Calculated properties

When an O atom (bonded to 1 In and 2 Ga; 3.06 Å from the defect) at an O vacancy (charge 0; the missing O was bonded to 1 In and 2 Ga; nearest metals Ga at 1.5 Å, In at 1.9 Å, Ga at 2.7 Å, Zn at 3.2 Å and Zn at 3.3 Å) in amorphous InGaZnO<sub>4</sub> with a low mass density of 4.75 g cm⁻³ is calculated with LAK on r2SCAN geometries (remark: such values missed their lab check; a learned potential made the glass), the ¹⁷O quadrupolar coupling constant C_Q is 3.92 MHz.